Calculated properties

CuAu-I Ga$_{0.5}$Al$_{0.5}$As, elements: As and Ga
functional: r2SCAN
lowest As–Ga antisite pair formation energy: 3.25 eV